According to DFT-PBE, sodium-site magnesium (Mg_{Na}) (site 2 of 2) in Na₂TaNbO₆ (R3, rhombohedral) (sublattice concentration 1/6) has a unit cell dimension a of 5.482 Å, a cell parameter along the c axis of 13.87 Å, a mean distance between the dopant and its 6 nearest neighbours of 2.221 Å and a relative change in volume per atom of -1.930 %.
According to DFT-PBE, ordered Ge₁.₅Si₁.₅N₄ (Pm, monoclinic) has a unit cell dimension a of 7.872 Å, a length of lattice vector b of 3.017 Å and a cell parameter along the c axis of 7.901 Å.
According to DFT-PBE, bismuth-site selenium (Se_{Bi}) in zincblende gallium bismide (12.5% Se doping) has a unit cell dimension a of 6.420 Å, a mean distance between the dopant and its 4 nearest neighbours of 2.729 Å and a relative change in volume per atom of -1.563 %.
At the DFT (r2SCAN) level, ThAl₃ (P6₃/mmc, hexagonal) shows a unit cell dimension a of 6.542 Å, a cell parameter along the c axis of 4.578 Å, a density of 6.125 g/cc, a mean nearest-neighbour (NN) spacing of 2.845 Å and a mean Th–neighbor distance (12 nearest neighbors) of 3.229 Å. Experimentally, it has a = 6.5 Å (Ni3Sn type) and a density of 6.14 g/cm³ (hexagonal, powder, experimental density; X-ray density is identical).